HSE06@PBE gives rhombohedral N₂SrZr in R3̄m, rhombohedral a calculated energy gap of 1.3 eV.